First-principles data

Pd4Ca3 [R-3] | DFT (r2SCAN) | wavelength (dip in reflectance): 460 nm | reflectance (dip in reflectance): 37 %
AlCu2GeTe4 [I-42m] | r²SCAN+rVV10 | wavelength (dip in reflectance): 610 nm | reflectance (dip in reflectance): 27 %
Pd2Mg4Y [P42/mnm] | DFT (r2SCAN) | wavelength (dip in reflectance): 570 nm | reflectance (dip in reflectance): 61 %
Pt2NiMg3Y3 [P-62m] | DFT (r2SCAN) | wavelength (dip in reflectance): 690 nm | reflectance (dip in reflectance): 52 %
AlAgLi [P3m1] | DFT (r2SCAN) | wavelength (dip in reflectance): 720 nm | reflectance (dip in reflectance): 49 %
EuH2 [P63/mmc] | DFT (r2SCAN) | wavelength (dip in reflectance): 450 nm | reflectance (dip in reflectance): 11 %
Mg2NiIn3 [Cmcm] | DFT (r2SCAN) | wavelength (dip in reflectance): 690 nm | reflectance (dip in reflectance): 63 %
Ga4Ru3Sc [Pmma] | DFT (r2SCAN) | wavelength (dip in reflectance): 400 nm | reflectance (dip in reflectance): 39 %
WPt [Pmma] | DFT (r2SCAN) | wavelength (dip in reflectance): 490 nm | reflectance (dip in reflectance): 49 %
Cu5Al2 [Cccm] | DFT (r2SCAN) | wavelength (dip in reflectance): 420 nm | reflectance (dip in reflectance): 44 %
CuNb2C MAX phase | DFT (r2SCAN) | wavelength (dip in reflectance): 510 nm | reflectance (dip in reflectance): 44 %
YTiCo2 [P4/mmm] | DFT (r2SCAN) | wavelength (dip in reflectance): 660 nm | reflectance (dip in reflectance): 51 %
Rh2MgSrGe2 [P4mm] | DFT (r2SCAN) | wavelength (dip in reflectance): 410 nm | reflectance (dip in reflectance): 40 %
Ru2La2I [P63/mmc] | r²SCAN+rVV10 | wavelength (dip in reflectance): 580 nm | reflectance (dip in reflectance): 43 %
NiYCaO4 [I4mm] | r²SCAN+U | wavelength (dip in reflectance): 530 nm | reflectance (dip in reflectance): 8 %
Al5RhV [P4/mmm] | DFT (r2SCAN) | wavelength (dip in reflectance): 430 nm | reflectance (dip in reflectance): 44 %
SrPtGa [P63/mmc] | DFT (r2SCAN) | wavelength (dip in reflectance): 400 nm | reflectance (dip in reflectance): 33 %
Rh2NbSc [P4/mmm] | DFT (r2SCAN) | wavelength (dip in reflectance): 410 nm | reflectance (dip in reflectance): 44 %
Ta2Co3Au2 [R-3m] | DFT (r2SCAN) | wavelength (dip in reflectance): 460 nm | reflectance (dip in reflectance): 49 %
VIr2Si [P4/mmm] | DFT (r2SCAN) | wavelength (dip in reflectance): 470 nm | reflectance (dip in reflectance): 49 %
Sc8As3Se4S [R-3m] | DFT (r2SCAN) | wavelength (dip in reflectance): 700 nm | reflectance (dip in reflectance): 19 %